First-principles data

r²SCAN+rVV10 run on neutral 180-degree domain wall in single-layer SiS with the SnS structure, inter-row starting position, two domain walls per 10 cells (remark: not checked against measurements; the wall may be at a saddle, and functionals differ widely) finished: wall energy (negative if stripes are preferred) = 196.69 meV/Å, wall width (from the steepest gradient between rows) = 1.6 Å, peak polar displacement between the walls as a share of the uniform layer's = 1.14
r²SCAN+rVV10 run on an uncharged 180° domain wall in an SnS-type monolayer of Pb2SeTe (Pb and Se above, Pb and Te below), started on a row with a lower metal, two walls per 10 cells (remark: not checked against measurements; the wall may be at a saddle, and functionals differ widely) finished: wall energy (negative if stripes are preferred) = 7.22 meV/Å, wall width (from the steepest gradient between rows) = 9.9 Å, peak polar displacement between the walls as a share of the uniform layer's = 0.97